First-principles data

compound, space group, functional, lattice parameter a [Å], lattice constant b [Å], unit-cell edge length c [Å], crystal density [g/cm3], average distance from each atom to its closest neighbor [Å], angle β between the conventional lattice vectors a and c [degrees]
Sn2Cu3Pd4, C2/m, r²SCAN, 8.286, 4.064, 8.214, 10.52, 2.651, 102.9